DFT results

RuBaNa2O5 (I4/mcm) by DFT-r2SCAN -> ρ_calc 4.31 g/cm^3, energy relative to the most stable decomposition products 226 meV/atom, atomisation energy per atom 4.36 eV/atom, DOS at the Fermi level 0.20 per eV per atom